First-principles data

RPBE//rev-vdW-DF2 gives *CNC(CH3)(O)NC → *CNC(CH3)NC + *O over Ni(111) an activation barrier relative to the adsorbed reactant of 0.39 eV. r2SCAN+rVV10 gives bis(ethylcyclopentadienyl)ruthenium adsorbed on a full inhibitor layer of ethanol (bound by EtOH + OH* → C2H5O* + H2O; 4.1 per nm²), less one molecule per cell, on amorphous TiO2 with 4.1 OH per nm² (1.46 nm² cell) (remark: one patch of a glass that a learned potential made) a nearest-neighbor distance from the molecule's H to inhibitor O of 2.36 Å, a Ru height of the precursor above the pristine layer's top heavy atom of 0.4 Å and a q_Bader of the adsorbed molecule of 0.02 e.